DFT results

formula & symmetry & system & theory & remark & result \\
\hline
gas-phase dissociation FeF2(CO)4⁻ (rearranged) → FeF(CO)4 + F⁻ & - & - & ωB97M-V//ωB97X-D3(BJ) & not checked against measurements; the double hybrid and the other functionals disagree; far from the other functionals & dissociation energy at 0 K 2.13 eV \\
fcc Rh(100) with one adsorbed Rh atom per cell & - & 116 Å² surface cell & LAK + Boltzmann transport & the same calculation in r2SCAN missed its lab check & degree of diffuse electron scattering, 1 - p (0 when purely specular) 0.600; surface-scattering contribution to the resistivity–thickness product per surface, thick-film limit 3.96 μΩ cm nm; diffuse scattering cross section per defect 18.5 Å²; Δ(ρt)/n$_d$ with n$_d$ in nm⁻² (clean surface as reference) 1.22 μΩ cm nm \\
single-layer MoSe$_2$ stacked on polar single-layer Ga$_2$Se$_3$ with the α-In$_2$Se$_3$ structure & - & 2×2 on √3×√3 cells, rotated by 30°, the polar layer strained to fit, as the polar layer's dipole switches from away from MoSe2 to toward it & r2SCAN+rVV10 & not checked against measurements & (E$_{final}$ − E$_{initial}$)/A 0.88 meV/Å^2; shift of the electrostatic potential in the vacuum above relative to that in the vacuum below 2.416 V; change in the valence band discontinuity ΔE$_v$ (MoSe$_2$ minus polar layer) -1.175 eV; variation of the average electric potential at the MoSe$_2$ atomic positions, measured from the corresponding polar-layer average 1.166 V \\
In-Ga-Zn oxide (amorphous, 1:4:1 metal atomic ratio) & - & In atom (bonded to 6 O; 3.10 Å from the defect) at interstitial H (charge -1; as a hydroxyl; nearest metals Ga at 2.4 Å, Ga at 2.5 Å, Ga at 2.9 Å, In at 3.1 Å and Ga at 3.3 Å) & LAK on r2SCAN geometries & such values missed their lab check, which had only other elements; a learned potential made the glass; metals trap two of the electrons, and in HSE06 such forms are almost never as stable as charge +1 & C_Q(¹¹⁵In) 203 MHz \\
bare Co(0001) surface & - & reaction CoCp2 → Co(C5H5)* + C5H5* (CoCp2 = bis(cyclopentadienyl)cobalt) at a full inhibitor layer of aniline (bound by aniline → C6H6N* + ½ H2; 2.0 per nm²), 1.47 nm² cell, gas at 10 Pa & transition-state theory on r2SCAN+rVV10 & not checked against measurements; a surface atom is drawn up, over an unknown barrier; an upper limit; from a constrained structure, not a true saddle; the true top may be higher; with estimated vibrations & log10 of the forward prefactor in s⁻¹ at 250 °C, with the adsorbed state as the initial state 11.2; log10(k/s⁻¹) from the adsorbed state at 250 °C -11.4 \\
rhombohedral YOF & - & Zr atom occupying an Y lattice site & DFT (r2SCAN) & - & nearest-neighbour Zr–O distance, charge state 0 2.12 Å; magnitude of the Zr displacement from its lattice site for defect charge 0 0.18 Å; nearest-neighbour Zr–O distance, charge state -2 2.17 Å; magnitude of the Zr displacement from its lattice site for defect charge -2 0.33 Å \\
gas-phase dissociation TaCl4(OtBu) → TaCl3(OtBu) + Cl & - & - & B2GP-PLYP-D3(BJ)//ωB97X-D3(BJ) & not checked against measurements & D_0 4.04 eV \\
HF + GeHF$_2$(SiH$_3$) → GeF$_3$(SiH$_3$) + H$_2$ (in water) & - & undissociated molecules at 1 mol/L in pure water, no explicit solvent & LC-ωPBE-D3(BJ)/SMD//B3LYP-D4 & checked against only a few measurements; the continuum hydrates HF too weakly & reaction Gibbs energy Δ$_r$G at 25 °C -36.8 kJ mol⁻¹ \\
the reaction WOCl3* → WCl3* + O* on W(110) & - & - & rev-vdW-DF2 & the saddle has no imaginary mode on a rigid slab; further bonds break past the saddle & length of the breaking W-O bond in the transition state 2.71 Å; net charge on the adsorbate at the saddle point (Bader partitioning) -1.92 e; zero-point vibrational energy correction to the forward reaction barrier -0.03 eV \\
hexagonal La$_2$O$_3$ & - & native O interstitial, charge -1, spin 1/2, about C2h symmetry, nucleus: La with 7 O at 2.27 to 2.80 Å, 4.89 Å from the atom with the most spin, mean of 4 alike & hybrid DFT (HSE06) & this charge is never the stable one; the isotropic part lacks core polarization & ¹³⁹La isotropic hyperfine coupling constant 2.40 MHz; b(¹³⁹La) (A∥ = a$_{iso}$ + 2b) 0.59 MHz \\
dissociative (e,2e) reaction of gas-phase IF leading to F⁺ and atomic I & - & - & PBE0-D3(BJ)//ωB97X-D3(BJ) & not checked against measurements & thermochemical onset at 0 K 20.05 eV \\
Ag solutes at the symmetric Σ3 (111)[1-10] tilt boundary in bcc Mo & - & substituting for Mo, 1.45 solute atoms per nm² & PBEsol + Landauer transport & the same calculation in r2SCAN missed its lab check on pure metals' clean boundaries; may not be converged & RA_doped − RA_clean 0 fΩ m²; specific resistance (resistance × area) 0.773 fΩ m²; mean electron reflection probability 49.2 %; Landauer conductance per unit area 0.6365 ×10¹⁵ S/m² \\
aqueous conversion of [NbOCl(OH)4]²⁻ (distorted octahedral, singlet) to [NbO2Cl(OH)2]²⁻ (trigonal bipyramidal, singlet) & - & balanced by liquid water & LC-ωPBE-D3(BJ)/SMD//B3LYP-D4 with no outer waters & not checked against measurements & ΔG° at 25 °C 9.6 kJ mol⁻¹ \\
CoSi & P213 & F trapped at a vacancy of Co, F next to 1 Si & DFT (r2SCAN) & rough, from a coarse k-mesh & relaxation volume 4.1 Å^3 \\
interstitial H near the amorphous-SiO$_2$-on-amorphous-InGaZnO$_4$ interface (model 2) & - & 0.8 Å into the amorphous InGaZnO4 from interface 2, bonded to 1 O at charge +1, bonded to 1 Ga + 1 In at charge -1 & DFT (r2SCAN) & one site in one model; shallow levels aren't counted & lowest-formation-energy charge state across the whole amorphous InGaZnO$_4$ band gap 1 e \\
gas-phase reaction TiCl4 + HF → TiFCl3 + HCl & - & - & transition-state theory on PBE0-D3(BJ) & not checked against measurements; the barrier from the reactants' complex may be much higher & log10 of the pseudo-first-order rate constant in s⁻¹ at 100 Pa of co-reactant and 200 °C 0.0; log10 of the pseudo-first-order rate constant in s⁻¹ at 100 Pa of co-reactant and 300 °C 0.6; log10 of the pseudo-first-order rate constant in s⁻¹ at 100 Pa of co-reactant and 400 °C 1.1 \\